Computed values

ωB97X-D3(BJ) gives the TS of the protolysis Ta(CH₃O)(CH₃)₃Cl(g) + CH₃OH(g) → Ta(CH₃O)₂(CH₃)₃(g) + HCl(g) (singlet reaction channel) a H-Cl distance (forming bond) of 1.52 Å and a H-Cl Mayer bond order (forming bond) of 0.58. ωB97X-V gives the transition state of the gas-phase silylation NiCl2 + SiH2Cl2 → Ni(SiHCl2)Cl + HCl (singlet path) a H-Cl distance (forming bond) of 1.74 Å and a H-Cl Mayer bond order (forming bond) of 0.32. ωB97X-D3(BJ) predicts that the prereaction complex for gas-phase formation of In(OH)₂Cl and HCl from In(OH)Cl₂ and H₂O by protonolysis (singlet state) has a H-Cl distance (bond that the reaction forms) of 3.17 Å and a H-Cl Mayer bond order (bond that the reaction forms) of 0.00. ωB97X-D3(BJ) gives the TS of the protolysis Hf(OH)₂Cl₂(g) + H₂O(g) → Hf(OH)₃Cl(g) + HCl(g) (singlet reaction channel) a H-Cl distance (forming bond) of 1.39 Å and a H-Cl Mayer bond order (forming bond) of 0.74. ωB97X-D3(BJ) predicts that the entrance-channel complex of the protolysis Ti(CH₃)Cl₃(g) + HN(CH₃)₂(g) → Ti(N(CH₃)₂)(CH₃)Cl₂(g) + HCl(g) (singlet state) has a H-Cl distance (bond that the reaction forms) of 2.44 Å and a H-Cl Mayer bond order (bond that the reaction forms) of 0.03. ωB97X-D3(BJ) gives the transition state of the gas-phase protolysis TaCl4F + HF → TaCl3F2 + HCl (singlet path) a H-Cl distance (forming bond) of 1.52 Å and a H-Cl Mayer bond order (forming bond) of 0.55.